Calculated properties

| Crystal | Space group | Functional | Result |
|---|---|---|---|
| Au4Cu15Pt | P4/mmm | DFT-r2SCAN | interband part of Im ε(ω) at a photon energy of 3 eV 7.9; interband part of Im ε(ω) at a photon energy of 5 eV 5.1 |
| Fe7O2F14 | P-1 | r2SCAN+U | DOS effective mass m_d* of the conduction band 22 m₀; 300 K effective density of conduction-band states N_C 2.6e+21 cm^-3; energy difference from the first conduction band to the next with the same spin 0.09 eV; spin splitting between the conduction band edges 0.24 eV; density of states effective mass of holes 14 m₀; effective density of states in the valence band at room temperature 1.3e+21 cm^-3 |
| NiRh3Pt4 | C2/m | DFT-r2SCAN | average volume per atom 14 Å³/atom |
| ZnC6H2O4N2·2H2O | P-1 | DFT-HSE06 | theoretical bandgap 3.6 eV |
| CaGa8 | I4/mmm | DFT-r2SCAN | mean Bader basin volume V_Bader of Ca 13.9 Å^3; mean Bader basin volume V_Bader of Ga 19.8 Å^3 |
| Cr3Se2S2 | C2/m | DFT-HSE06 | theoretical band gap in one spin channel 2.00 eV |
| InBa3Si | C2/m | DFT-r2SCAN | stiffness matrix element C46 -2.7 GPa |
| Ru5Ti2SiB2 | P4/mbm | DFT-r2SCAN | volume-specific absorption cross-section σ_abs/V of a small sphere in H₂O (400–700 nm) 7.7 μm²/μm³; volume-specific absorption cross-section σ_abs/V of a small sphere in H₂O (700–1350 nm) 3.8 μm²/μm³ |